Simulation summary

Task: estimate the r2SCAN+rVV10 shifted to the HSE06 gap result for C7H5CuN5O3 in P-1.
Answer: refractive index (589 nm, 22° from c) 1.47, principal refractive index at 589 nm (47° from a) 1.75 and n(589 nm) at 35° from the b axis 2.02

Task: estimate the r2SCAN shifted to the HSE06 gap result for PbThV2O8 in I-4m2.
Answer: real part of the refractive index at 589 nm with the electric field perpendicular to c 2.15 and n (E ∥ c, λ = 589 nm) 2.35

Task: estimate the r2SCAN+rVV10 shifted to the HSE06 gap result for C17H16N2O in P1.
Answer: refractive index (589 nm, 42° from c) 1.75, principal refractive index at 589 nm (30° from a) 1.80 and n(589 nm) at 47° from the b axis 1.90

Task: estimate the r2SCAN+rVV10 shifted to the HSE06 gap result for CsAg3Se2 in C2/m.
Answer: refractive index at 589 nm for light polarized almost perpendicular to the bc plane 2.81, index of refraction for b-polarized light (589 nm) 2.96 and refractive index (589 nm, 10° from c) 3.06